Calculated properties

| Crystal | Symmetry | Case | Functional | Calculated minimum direct energy gap [eV] |
|---|---|---|---|---|
| Mg2CdZnSe4 | R3m | on the lattice of Mg2CdZnS4 | B1WC | 2.607 |